| Crystal | System | Method | Remark | Result |
|---|---|---|---|---|
| V on W's site in amorphous W36Si14N50 | mean over sites | PBEsol on r2SCAN geometries | not checked against measurements; a learned potential made the glass | E_sub (vs. bulk V and bulk W) -1.21 eV |
| Si-terminated hexagonal MoSi₂(101̄1) surface with one Si atom 2.7 Å below it replaced by I | - | rev-vdW-DF2 | this method missed its lab check on pure metals; metastable, as a structure with a displaced host atom lies over 1 eV lower | E_sub (I from HI(g) − ½H₂(g), Si to Si(s)) 3.67 eV; seg. energy (ref. like site at depth 4.5 Å, negative favors this site) -0.56 eV |
| Nb in place of one Al atom 4.7 Å below the Al-terminated θ-CuAl2(001) surface | - | r2SCAN+rVV10 on rescaled rev-vdW-DF2 geometries | the same calculation in rev-vdW-DF2 missed its lab check on pure metals | ΔE_sub (Nb from Nb(s), Al to Al(s)) 0.11 eV |
| Sn substituting for one Ni atom at a depth of 4.3 Å in Al-terminated NiAl(100) | - | RPBE on rescaled rev-vdW-DF2 geometries | the same calculation in rev-vdW-DF2 missed its lab check on pure metals; the clean slab may be magnetic | substitution energy E_sub, Sn on Ni site, μ_Sn = μ(α-Sn), μ_Ni = μ(ferromagnetic bulk Ni) 3.47 eV |